{"formula": "monoclinic ZrO2", "sg": "P21/c", "case": "(Al_Zr + N_O) complex, charge state +3, 3-fold coordinated O site, C1 symmetry", "xc": "r²SCAN", "length of the shortest N–O bond at the defect center in a supercell of 72 lattice sites with single-k-point sampling [Å]": 1.302, "average distance between the defect Al and its 3 neighbouring O atoms in a supercell of 72 lattice sites sampled at a single k-point [Å]": 1.842, "net spin magnetic moment [Bohr magnetons]": 1}
{"formula": "OH-terminated m-HfO2(-111) (terminal OH: 2.3 nm⁻², bridging OH: 2.3 nm⁻²)", "case": "N atom (in C2CoNO3; bonded to O and Co) of the adsorbed product of the step Co(CO)3(NO) → Co(CO)2(NO)* + CO, coverage = 0.76/nm2", "xc": "r²SCAN+rVV10", "remark": "the product may have lower forms", "N-O bond distance [Å]": 1.16, "N-Co bond distance [Å]": 1.64, "height along the surface normal, measured from the adsorbate-free slab's topmost heavy atom [Å]": 1.2}